- (2,4-dimethylpentadienyl)(ethylcyclopentadienyl)ruthenium adsorbed on amorphous Al2O3 with 7.2 OH per nm², coverage 0.90 per nm², intact: r²SCAN+rVV10 (remark: not checked against measurements; one small patch, and a learned potential made the glass; the surface is metastable, as it has a lower form) adsorption energy, negative when adsorption is favourable -1.30 eV
- SiCl₂ adsorbed on α-cristobalite SiO₂(101) with 2.4 × 10¹⁴ OSiMe3 and 2.4 × 10¹⁴ OH per cm², coverage 0.61 per nm², intact: r²SCAN+rVV10 (remark: not checked against measurements; distant slab atoms move, so it may depend on the cell's size; one of several forms of this termination; at best metastable, as a reacted form is lower in r2SCAN+rVV10) adsorption energy, negative when adsorption is favourable -0.76 eV
- Ta(N(CH3)2)5 adsorbed on N-terminated ε-TaN(10-11): RPBE//rev-vdW-DF2 (remark: the same calculation in rev-vdW-DF2 missed its lab check; some starts fell apart, so it may be short-lived) surface binding energy of the adsorbate, Eb (negative if bound) 0.66 eV, E_f (vs. Ta(s), CH₄(g), NH₃(g), H₂(g)) 12.09 eV
- Ni(EtCp)2 adsorbed on Al/Ni-terminated NiAl(110) precovered with 12.2 Al per nm², 1.64 nm² cell: r²SCAN+rVV10//rev-vdW-DF2 (remark: the same calculation in rev-vdW-DF2 missed its lab check on clean surfaces) surface binding energy of the adsorbate, Eb (negative if bound) -1.37 eV
- MeSO3H adsorbed on Si(100)-(2×1), with one OH and one H on each dimer, and every OH on the same side of the row, coverage 0.85 per nm², intact: rev-vdW-DF2//r²SCAN+rVV10 (remark: not checked against measurements; at best metastable, as a reacted form is lower in r2SCAN+rVV10) adsorption energy, negative when adsorption is favourable -0.88 eV
- H2S adsorbed on β-Si3N4(0001) with 6.0 Cl and 6.0 NH per nm², coverage 0.67 per nm², intact: HSE06-D3//r²SCAN+rVV10 (remark: not checked against measurements) adsorption energy, negative when adsorption is favourable -0.20 eV
- Ru(chd)(CO)3 adsorbed on Ru(0001) precovered with 7.5 NH per nm², 1.59 nm² cell, chd: 1,3-cyclohexadiene: optB88-vdW//rev-vdW-DF2 (remark: the same calculation in rev-vdW-DF2 missed its lab check on clean surfaces) surface binding energy of the adsorbate, Eb (negative if bound) -2.68 eV, change in adsorption energy relative to the clean surface (positive = weaker binding) 0.76 eV
- CH₄ bound to hydroxylated monoclinic HfO₂(1̄11), areal OH densities: terminal 2.3/nm², bridging 2.3/nm², coverage 0.76 per nm², intact: RPA@PBEsol//r²SCAN+rVV10 (remark: not checked against measurements) adsorption energy, negative when adsorption is favourable -0.19 eV
- CHF₃/CoSi₂(111) adsorption system, bare substrate with Si-Co-Si trilayer termination, coverage 0.91 per nm², intact: r²SCAN+rVV10 (remark: not checked against measurements) adsorption energy, negative when adsorption is favourable -0.19 eV
- SiH₂/hydroxylated anatase TiO₂(001), terminal OH density 4.7 nm⁻², coverage 0.78 per nm², intact: r²SCAN+rVV10 (remark: not checked against measurements; the gap nearly closes, so it's sensitive to the cell and method; the real surface's reconstruction is left out; a bond of the surface opens) adsorption energy, negative when adsorption is favourable -4.37 eV
- SiMe2(NMe2)2 adsorbed on bare β-Mo2N(001), coverage 0.69 per nm², intact: rev-vdW-DF2 (remark: the same calculation in r2SCAN+rVV10 missed its lab check; the surface is metastable, as it has a lower form) adsorption energy, negative when adsorption is favourable -1.78 eV
- PF₃ adsorbed on Rh(111) already carrying 4.0 CO adsorbates per square nanometre, 1.01 nm² cell: optB88-vdW//rev-vdW-DF2 (remark: the same calculation in rev-vdW-DF2 missed its lab check on clean surfaces) surface binding energy of the adsorbate, Eb (negative if bound) -1.83 eV, change in adsorption energy relative to the clean surface (positive = weaker binding) -0.02 eV
- Si2H6 adsorbed on Mo(110) precovered with 5.3 Cl per nm², 1.12 nm² cell: optB88-vdW//rev-vdW-DF2 (remark: the same calculation in rev-vdW-DF2 missed its lab check on clean surfaces; an adsorbate has partly split; it may split as it lands) surface binding energy of the adsorbate, Eb (negative if bound) -2.37 eV
- H₂O/Cu(111) adsorption system: RPBE//rev-vdW-DF2 (remark: the same calculation in rev-vdW-DF2 missed its lab check) surface binding energy of the adsorbate, Eb (negative if bound) 0.04 eV
- EtCOOH adsorbed on bare W(110), coverage 0.88 per nm², intact: rev-vdW-DF2 (remark: the same calculation in r2SCAN+rVV10 missed its lab check) adsorption energy, negative when adsorption is favourable -1.89 eV
- acetylacetone (enol) adsorbed on a free monolayer of WS2, coverage 0.72 per nm², intact: RPBE-D3//r²SCAN+rVV10 (remark: not checked against measurements) adsorption energy, negative when adsorption is favourable -0.57 eV